Crystal  Space group  System  Method  Remark  Result
GaN(10-10) with each surface Ga terminated by one F and each surface N by one H  -  etch step *NH + HBr(g) → Br (on 1 Ga) + *NH-H (HBr splitting its H-Br bond), 0.99 nm² surface cell  RPBE//r2SCAN+rVV10  not checked against measurements  adsorption energy before reaction (negative if bound) 0.00 eV; reaction energy (from the separated reactants to the product) 1.63 eV
bare, unpassivated (-111) surface of the monoclinic polymorph of HfO2  -  C atom (in C2H3O2; bonded to 3 H and C) of reacted acetic acid (split into C2H3O2 (on Hf) and H (on O)), at a coverage of 0.76/nm²  PBEsol ΔSCF on r2SCAN+rVV10 geometries  its lab check passed, but had no case like this; other products may be lower  core-level C 1s binding energy (from the vacuum level of the adsorbate-free surface, calibrated to one measured line) 290.48 eV
gaseous Ru(CO)4(PMe3)⁺  -  doublet, cation of: tetracarbonyl(trimethylphosphine)ruthenium  ωB97X-D3(BJ)  -  zero-point energy 4.081 eV
freestanding Hf0.5Zr0.5O2 membrane with (001) faces and 6 cation layers, derived from the tetragonal P42/nmc polymorph  -  (hkl) in the 3.6 × 3.6 × 5.2 Å cell setting, Hf/Zr ordered in alternate planes, 2×1 in-plane supercell, no adsorbates  LDA on r2SCAN+rVV10 geometries  not checked against measurements  energy of the crystal that it was cut from relative to the bulk monoclinic (P21/c) phase 84.5 meV per cation
gas-phase dissociative electron attachment e⁻ + Hf(MeCp)(NMe2) → Hf(MeCp)⁻ + NMe2  -  -  B2GP-PLYP-D3(BJ)//ωB97X-D3(BJ)  not checked against measurements; a ground state's spin is unsure; spin-contaminated  thermochemical threshold energy at 0 K 3.70 eV
dehydrated amorphous SiO2 with strained, exposed Si sites and 1.4 free OH/nm²  -  surface Si atom (bonded to 3 O, and to Cl of the adsorbate; 1.5 Å below the adsorbate-free surface's top heavy atom) beside reacted ZrCl4 (split into Cl3Zr (on O) and Cl (on Si)), at a coverage of 0.69/nm²  r2SCAN ΔSCF on r2SCAN+rVV10 geometries  its lab check passed, but had no case like this; one small patch, and a learned potential made the glass; the surface is metastable, as it has a lower form; other products may be lower  core-level Si 2p3/2 binding energy (from the vacuum level of the adsorbate-free surface, calibrated to one measured line) 109.17 eV; core-level Si 2p3/2 binding-energy shift (relative to the substrate's own line) 0.36 eV; initial-state part of the Si 2p3/2 shift (relative to the substrate's own line) 0.48 eV; final-state (screening) part of the Si 2p3/2 shift (relative to the substrate's own line) -0.12 eV
P21/c monoclinic phase of ZrO2 with Ga dopants at 6.25% of cation sites and charge-neutralizing O vacancies at 1.56% of sites  -  in-plane cell vectors of the polar phase's (001) plane scaled by 0% biaxial strain, own orientation of lowest energy, one special quasi-random Zr30Ga2O63 cell  r2SCAN+rVV10  -  density 5.809 g/cm³; effective polar phonon frequency 345 cm-1
C segregated to the coincidence interface between Rh(111) and TiN(001)  -  1 solute per 1.00 nm², 16:11 surface unit cell match, twist angle 4.3°, TiN strain 2.4% and -0.8%  r²SCAN  this method missed its lab check; an idealized interface, with no sites tried inside the TiN; the host has moments that may be an artifact  Rice-Wang change in the work of separation per solute atom (negative if embrittling) (solute on the TiN fracture surface) 1.85 eV; change in the work of separation per area (solute on the TiN fracture surface) 0.30 J/m²
the reaction Ru(C2H5)Cp(CO)* → RuCp(CO)* + C2H5* on Ru(0001)  -  -  r2SCAN+rVV10//rev-vdW-DF2  the same calculation in rev-vdW-DF2 missed its lab check  activation barrier from the adsorbed reactant 0.33 eV
bare TiN(100)  -  reaction Ru(tmm)(CO)3 → Ru(tmm)(CO)2* + CO* (Ru(tmm)(CO)3 = tricarbonyl(trimethylenemethane)ruthenium) at a full inhibitor layer of pyrrole (bound by pyrrole → C4H4N* + ½ H2; 3.9 per nm²), 1.78 nm² cell  r2SCAN+rVV10  not checked against measurements; the inhibitors move aside, over an unknown barrier  reaction energy (from the separated reactants to the adsorbed products) 0.54 eV
uncovered W(110) compared with a NH2/NH3 (3:1)-terminated AlN(0001) surface, one group per top Al atom  -  initial uptake of tetrakis(dimethylamido)hafnium after the inhibitor (dimethylamino)trimethylsilane (100 Pa; a full layer wherever it stays), precursor partial pressure 10 Pa  transition-state theory on rev-vdW-DF2//r2SCAN+rVV10 (no better than guessing on published processes)  this method missed its lab check on sticking probabilities; first steps on ideal surfaces, not a film's selectivity; this approach missed its lab check on selectivity; uptake on W(110) may be too high  log10 of the uptake rate on W(110) over that on AlN (150 °C) -3.1; log10 of the uptake rate on W(110) over that on AlN (250 °C) -3.0; log10 of the uptake rate on W(110) over that on AlN (350 °C) -2.9
gaseous Al(CH3)2Cl  -  10 Pa in 100 Pa of N2  CCSD(T)//PBE0-D3(BJ)  not checked against measurements  log10 of the equilibrium fraction of formula units that are monomers (100 °C) -1.9; log10 of the equilibrium fraction of formula units that are monomers (200 °C) -0.2; log10 of the equilibrium fraction of formula units that are monomers (300 °C) 0.0; log10 of the equilibrium fraction of formula units that are monomers (400 °C) 0.0
C  Fd-3m  interstitial Si, charge -1, 1 unpaired electron, no free-carrier scattering, 1e20 defects/cm³  r2SCAN + T-matrix and Boltzmann transport  this method missed its lab check on dopants that give free carriers; leaves out scattering by the defect's spin or reorientation  lattice thermal conductivity at 200 K 1080 W/(m K); lattice thermal conductivity at 400 K 443 W/(m K); lattice thermal conductivity at 600 K 368 W/(m K)
TiSi  #62  random distribution of Si on the Ti sublattice, 24% of Ti sites, equivalent to 12.0 per 100 total lattice sites, no thermal vibrations, isotropic average  PBEsol + Kubo-Greenwood  not checked against measurements; may be somewhat high, as the method gives the perfect crystal a resistivity too; the host has few or slow carriers, so it may be off severalfold; the lattice partly rebuilt itself on relaxing  residual resistivity 168 μΩ cm; residual resistivity per defect concentration 14 μΩ cm per % of sites
ZrSiO4  #141  point defect V_Si, most stable configuration of each charge state  r²SCAN  a doubtful state; not checked against measurements  relaxation volume (charge -1, Fermi level at the valence band top) 3.9 Å³; relaxation volume (charge -1, Fermi level at the conduction band bottom) -0.5 Å³
regular C-C bond near the SiO2/4H-SiC interface (polar faces, model 4)  -  1.1 Å into the 4H-SiC from interface 1, the Si face, (0001), of 4H-SiC against SiO2, at a site bonded to 1 C + 3 Si  HSE06  one site in one model; the defect moves or rebonds away from this site; this method missed its lab check; includes rebonding  mass-weighted displacement ΔQ between the charge states (+2/0) 3.7 amu^½ Å
wurtzite GaN(0001) capacitor with short-circuited Ni(111) electrodes  -  thickness = 8 cation planes, misfit strain applied to the fcc Ni electrodes, abrupt interfaces and a single domain assumed  RPBE on r2SCAN+rVV10 geometries  the same calculation in HSE06 missed its lab check; in GaN, electron barriers came out too high and hole barriers too low  electron barrier (interface that the polarization points away from) 0.66 eV; electron barrier (interface that the polarization points toward) 1.16 eV; hole barrier (interface that the polarization points away from) 1.33 eV; hole barrier (interface that the polarization points toward) 0.83 eV
P42/nmc-phase HfO2 whose cation sites are 3.12% Gd and whose anion sites are 1.56% F  -  zero pressure, one Hf31GdO63F SQS  PBEsol  the same calculation in r2SCAN+rVV10 missed its lab check  energy relative to the polar Pca21 phase 72.1 meV per formula unit
gas-phase reaction LaCl3 + H2O → LaCl2(OH) + HCl  -  -  ωB97M-V//PBE0-D3(BJ)  not checked against measurements  reaction enthalpy at 298 K 38.7 kJ/mol; Gibbs energy of reaction at 298 K and 1 bar 36 kJ/mol; Gibbs energy of reaction at 500 K and 1 bar 34 kJ/mol; Gibbs energy of reaction at 700 K and 1 bar 31 kJ/mol
interstitial fluorine in amorphous indium gallium zinc oxide (In:Ga:Zn = 3:1:2)  -  fluoride when the charge is -1, F bridging Zn, Zn and In at 2.02, 2.07 and 2.31 Å respectively, Fermi level at the CB minimum, μ_F taken from ½F2  HSE06  a learned potential made the glass; not checked against measurements; one site in one model  formation energy (charge -1) -2.90 eV
amorphous In-Ga oxide (In:Ga = 1:1)  -  O atom (bonded to 3 In and 1 Ga; 3.51 Å from the defect) at interstitial H (charge +1; as a hydroxyl; nearest metals Ga at 2.4 Å, In at 2.7 Å, Ga at 2.8 Å, In at 2.9 Å and In at 3.1 Å)  HSE06 on r2SCAN geometries  such values missed their lab check; a learned potential made the glass; includes a lasting rearrangement of the glass  quadrupole coupling C_Q of ¹⁷O 3.79 MHz
Al2O3  -  lattice Al atom given an initial recoil energy, corundum structure, PKA coordinated by 6 O, 190-atom supercell, T = 0 K, recoil toward a neighbor about 3° off that bond axis, 3° from the direction to a bonded neighbor, 115° from the c axis, impact parameter 0.1 Å with the O atom 1.9 Å ahead  r2SCAN molecular dynamics  -  farthest excursion of the struck atom (after a recoil of 39.1 eV) 1.13 Å; farthest excursion of the struck atom (after a recoil of 42.8 eV) 1.16 Å
the reactant complex of the gas-phase oxygen transfer Rh(acac) + N2O → RhO(acac) + N2  -  triplet; acac: acetylacetonate  PW6B95-D3(BJ)//ωB97X-D3(BJ)  not checked against measurements; a ground state's spin is unsure  enthalpy at 298 K relative to the separated reactants -71.7 kJ/mol
ZrO2:Mg (Pca2₁, 3.12% cation-site substitution, 1.56% of O sites vacant for charge balance)  -  (111)-oriented film at +2% epitaxial strain, biaxial, one Zr31MgO63 special quasirandom structure, uniform switching in which polar layers become spacers and vice versa  HSE06 on r2SCAN+rVV10 geometries  not checked against measurements  switching barrier 27.0 meV per formula unit
SiHF3* → SiF3* + H* step on the Si-terminated RhSi(011) slab (MnP prototype, axes b < a < c)  -  -  harmonic transition-state theory on r2SCAN+rVV10//rev-vdW-DF2  the same calculation in rev-vdW-DF2 missed its lab check on barriers; the saddle is mainly another motion than the bond's breaking  log10 of the forward rate constant in s⁻¹ (200 °C) 11.8; log10 of the forward rate constant in s⁻¹ (300 °C) 11.8; log10 of the forward rate constant in s⁻¹ (400 °C) 11.7; log10 of the backward rate constant in s⁻¹ (300 °C, per site at unit coverages) 3.1; log10 of the reaction probability per collision from the gas (300 °C) -1.0
gas-phase dissociative ionization e⁻ + PH2(vinyl) → PH2⁺ + C2H3 + 2 e⁻  -  -  B2GP-PLYP-D3(BJ)//ωB97X-D3(BJ)  not checked against measurements  thermochemical threshold energy at 0 K 13.19 eV
free-standing β-Ga2O3 (001) slab (C2/m phase) with 6 cation layers  -  indexed on a 12.2 × 3.0 × 5.8 Å cell, 2×1 cell, with 2 × (O replaced by 2 F) on each face per 37 Å² cell  r2SCAN+rVV10  not checked against measurements; the k-mesh can miss a band edge  ionisation energy (mean of both faces) 10.30 eV; electron affinity (mean of both faces) 7.02 eV; calculated band gap (counting any surface states) 3.3 eV
the gas-phase reaction ScCp2(NCO) → ScCp2 + NCO  -  -  PBE0-D3(BJ)  not checked against measurements  bond dissociation enthalpy at 298 K 480.6 kJ/mol; reaction entropy at 298 K and 1 bar 174 J/(mol K)
monoclinic P21/c phase of HfO2 with 1.56% uncompensated vacancies on the O sublattice  -  σ = 0, Hf32O63 supercell  r2SCAN+rVV10  -  effective coordination number of Hf 6.6; mean bond length of Hf 2.124 Å; effective coordination number of O 3.4; mean bond length of O 2.125 Å
(OH + H)/Si0.5Ge0.5(100) (one Si–OH and one Ge–H per dimer, alternate sides of the row)  -  etch step (*Ge)2(*GeH)Si(OH) + HF(g) + HF(g) → (*Ge)2(*GeH)SiF + HF(g) + H2O(g) (HF replacing OH, with a second HF as the proton's relay), site: Si, initial bonds: O 1.66 Å, Ge 2.39 Å, Ge 2.39 Å, Ge 2.46 Å, bond broken: 1.66 Å, cell area: 1.22 nm²  r2SCAN+rVV10  one random arrangement of the alloy  zero-point correction to the activation barrier (from the adsorbed state) -0.03 eV; zero-point correction to the transition-state energy (relative to the separated reactants) 0.13 eV; zero-point correction to the co-adsorption energy of both molecules before reaction 0.17 eV; zero-point correction to the reaction energy (from the separated reactants to the separated products) 0.03 eV
Mo native oxide (a-MoO3 model, OH density 4.1 nm⁻²) versus a-HfO2 (OH density 6.7 nm⁻²)  -  initial uptake of MoO2Cl2 with no inhibitor, precursor partial pressure 10 Pa  transition-state theory on ωB97M-V//r2SCAN+rVV10 (no better than guessing on published processes)  r2SCAN+rVV10 missed its lab check on sticking probabilities; first steps on ideal surfaces, not a film's selectivity; one patch of a glass that a learned potential made; the limits are for a further step that takes 1 s or no time; this approach missed its lab check on selectivity; uptake on oxidised Mo is rough  lower limit of log10 of the uptake rate on oxidised Mo over that on HfO2 (250 °C) -8.6; lower limit of log10 of the uptake rate on oxidised Mo over that on HfO2 (400 °C) -7.6; lower limit of log10 of the uptake rate on oxidised Mo over that on HfO2 (550 °C) -6.9; upper limit of log10 of the uptake rate on oxidised Mo over that on HfO2 (250 °C) -2.7; upper limit of log10 of the uptake rate on oxidised Mo over that on HfO2 (400 °C) -3.1; upper limit of log10 of the uptake rate on oxidised Mo over that on HfO2 (550 °C) -3.2
ionization of [NbOF(OH)2(H2O)2] in water to its conjugate base [NbOF(OH)3(H2O)]⁻ and H⁺  -  -  r2SCAN-D4/SMD//B3LYP-D4 with no outer waters and a literature proton hydration energy  the same calculation in ωB97M-V/SMD missed its lab check; the method's mean absolute error on like measurements is 4.0 log units  pKa at 25 °C 5.6